Calculated properties

oxygen vacancy near the a-HfO₂/a-In₃GaZn₂O₈ interface, 1.6 Å into the amorphous In3GaZn2O8 from interface 2, at a site bonded to 1 Hf + 2 In + 1 Zn
functional: HSE06
remark: one site in one model; one charge is only metastable; the glass itself may hold the carrier; includes a wider rearrangement of the stack; a lower structure may be missing; this method missed its lab check
transition level above valence band of amorphous In3GaZn2O8 (+2/0): 3.04 eV
transition level below conduction band of amorphous In3GaZn2O8 (+2/0): -0.78 eV
transition level above valence band of amorphous HfO2 (+2/0): 3.07 eV
transition level below conduction band of amorphous HfO2 (+2/0): 2.48 eV

oxygen vacancy near the a-Al₂O₃/a-In₃GaZn₂O₈ interface, 3.9 Å into the amorphous In3GaZn2O8 from interface 1, at a site bonded to 1 Ga + 2 In + 1 Zn
functional: r2SCAN
remark: one site in one model; one charge is only metastable; the defect moves or rebonds away from this site; not converged with the cell's size; a charge may be bound only by the small cell; a lower structure may be missing; the same calculation in HSE06 missed its lab check
transition level above valence band of amorphous In3GaZn2O8 (+2/+1): 2.79 eV